DFT results

HfRuRhAl intermetallic (No. 216)
functional: DFT (r2SCAN)
E_f: -1.1 eV atom⁻¹

GeSn (Pmna)
functional: DFT-PBEsol
remark: without LO-TO splitting
highest optical phonon frequency at Γ: 260 cm-1

Ni₂AuZn₃ intermetallic (No. 123)
functional: OFR2
volume per atom: 13 Å^3/atom

LaGaOTe₂ (No. 29)
functional: hybrid DFT (HSE06)
E_f: -1.7 eV atom⁻¹

Pt₂AsP₃ (No. 4)
functional: DFT (r2SCAN)
calculated bandgap: 1.0 eV

Ti₂Pd₃ intermetallic (No. 12)
functional: r2SCAN+rVV10
DOS within ~0.2 eV of EF: 0.950 states/eV per atom

Be₂Zn₂S₃Se (No. 6)
functional: DFT-PBEsol
lowest ω_opt(Γ) (< 0 if imaginary): 63.92 cm-1
one-third of the trace of the high-frequency dielectric tensor: 6.055
zero-frequency electronic refractive index (directional average): 2.461

HfTa₃Nb₂Au₂ intermetallic (No. 107)
functional: MS1
volume per atom: 18 Å^3/atom